{"formula": "Pt2Ni", "sg": "Cmcm", "xc": "DFT (PBEsol)", "density of states N(E) averaged over approximately EF ± 0.2 eV [states/eV per atom]": 1.483, "spin polarization near the Fermi level [%]": -45.20, "Hill-averaged shear modulus GH [GPa]": 96.16, "isotropic Young's modulus in the Voigt–Reuss–Hill (VRH) scheme [GPa]": 257.0, "maximum local spin moment [μB]": 0.757, "ν (Hill average)": 0.337}
{"formula": "W3Co2Cu3", "sg": "P-62m", "xc": "MS1", "density of states N(E) averaged over approximately EF ± 0.2 eV [states/eV per atom]": 0.892}
{"formula": "TiRh", "sg": "P4/mmm", "xc": "DFT (PBEsol)", "density of states N(E) averaged over approximately EF ± 0.2 eV [states/eV per atom]": 1.239, "avg. Fermi velocity vF [10⁵ m/s]": 3.503}
{"formula": "Rh4Ni3", "sg": "No. 8", "case": "at p = 7.5 GPa", "xc": "DFT (PBEsol)", "density of states N(E) averaged over approximately EF ± 0.2 eV [states/eV per atom]": 1.601, "spin polarization near the Fermi level [%]": -8.32, "maximum local spin moment [μB]": 0.440}
{"formula": "Au2AgCu2In", "sg": "No. 187", "xc": "AM05", "density of states N(E) averaged over approximately EF ± 0.2 eV [states/eV per atom]": 0.300}
{"formula": "Hf2InC MAX phase", "case": "uniaxial [1-100] strain of -2%", "xc": "r2SCAN meta-GGA", "density of states N(E) averaged over approximately EF ± 0.2 eV [states/eV per atom]": 0.236, "E_strained − E_unstrained [meV per atom]": 6.089, "σ (uniaxial, tension positive) [GPa]": -5.607}
{"formula": "TiW2Ga3", "sg": "Cmmm", "xc": "r2SCAN meta-GGA", "density of states N(E) averaged over approximately EF ± 0.2 eV [states/eV per atom]": 0.531}
{"formula": "PbHg4S5", "sg": "No. 139", "xc": "r²SCAN+rVV10", "density of states N(E) averaged over approximately EF ± 0.2 eV [states/eV per atom]": 0.251}
{"formula": "Zr2Ti2Zn", "sg": "No. 65", "case": "at the lattice parameters of Zr2Ti2Ag", "xc": "optB88-vdW", "density of states N(E) averaged over approximately EF ± 0.2 eV [states/eV per atom]": 1.295}
{"formula": "AuCu3", "sg": "No. 25", "xc": "AM05", "density of states N(E) averaged over approximately EF ± 0.2 eV [states/eV per atom]": 0.288, "avg. Fermi velocity vF [10⁵ m/s]": 9.494}
{"formula": "Cs2CrBr6", "sg": "Fm-3m", "case": "+3% uniaxial strain along [110], other dimensions held", "xc": "optB88-vdW", "density of states N(E) averaged over approximately EF ± 0.2 eV [states/eV per atom]": 1.278, "spin polarization near the Fermi level [%]": 59.40, "maximum local spin moment [μB]": 2.517, "E_strained − E_unstrained [meV per atom]": 3.197, "σ (uniaxial, tension positive) [GPa]": 0.918}
{"formula": "GeSnO2Cl2", "sg": "P4mm", "xc": "rev-vdW-DF2", "density of states N(E) averaged over approximately EF ± 0.2 eV [states/eV per atom]": 0.457}
{"formula": "orthorhombic NiGe", "sg": "No. 62", "case": "-1% (001) biaxial strain", "xc": "DFT (PBEsol)", "density of states N(E) averaged over approximately EF ± 0.2 eV [states/eV per atom]": 0.286, "mean in-plane stress σ∥ (positive = tensile) [GPa]": -2.677}
{"formula": "WIr5", "sg": "No. 38", "case": "-2.4% (100) biaxial strain", "xc": "OFR2", "density of states N(E) averaged over approximately EF ± 0.2 eV [states/eV per atom]": 0.813}
{"formula": "HfAg3", "sg": "No. 129", "xc": "HSE06 hybrid DFT", "density of states N(E) averaged over approximately EF ± 0.2 eV [states/eV per atom]": 0.310}
{"formula": "Y3NiZn2Al3", "sg": "No. 189", "xc": "HSE06 hybrid DFT", "density of states N(E) averaged over approximately EF ± 0.2 eV [states/eV per atom]": 0.406}